Within r2SCAN+U, Bi2NiO6 (P321, no. 150) is found to have a modulus of rigidity of 56 GPa and a tensile modulus of 148 GPa.
Within r2SCAN+rVV10, α-SnS (Pnma) is found to have a modulus of rigidity of 22 GPa and a tensile modulus of 54 GPa. Experimentally, SnS (Pnma) has a shear modulus of 14.5 GPa (ultrasonic pulse echo) and a Young's modulus of 39.6 GPa (ultrasonic pulse echo).
Ca3Cd2As2Se2 (Pnnm, no. 58) was studied in r2SCAN meta-GGA, where its modulus of rigidity equals 23 GPa and its tensile modulus equals 59 GPa.
PoTeO4 (P21/c, no. 14) was studied in r2SCAN+rVV10, where its modulus of rigidity equals 37 GPa and its tensile modulus equals 93 GPa.
Within r2SCAN+U+rVV10, Tl23Cu8MoIBr47 (P1, no. 1) is found to have a modulus of rigidity of 8 GPa and a tensile modulus of 23 GPa.
Within r2SCAN+rVV10, K2Sn2O3 (P41212, no. 92) is found to have a modulus of rigidity of 24 GPa and a tensile modulus of 57 GPa.
MnCrZrO7 (P-3, no. 147) was studied in r2SCAN+U+rVV10, where its modulus of rigidity equals 42 GPa and its tensile modulus equals 102 GPa.
Within r2SCAN meta-GGA, CsBa2AgHg2Te2Se2F2 (Cm, no. 8) is found to have a modulus of rigidity of 13 GPa and a tensile modulus of 34 GPa.
Zn7Ge(SH)8Cl8 (P1, no. 1) was studied in r2SCAN meta-GGA, where its modulus of rigidity equals 6 GPa and its tensile modulus equals 16 GPa.
Within r2SCAN meta-GGA, HfTa2C3 (P63mc, no. 186) is found to have a modulus of rigidity of 222 GPa and a tensile modulus of 537 GPa.
Fe3Co4Al (Im-3m, no. 229) was studied in r2SCAN meta-GGA, where its modulus of rigidity equals 121 GPa and its tensile modulus equals 302 GPa.
Within r2SCAN meta-GGA, LiGaSi2O6 (P21/c) is found to have a modulus of rigidity of 72 GPa and a tensile modulus of 176 GPa.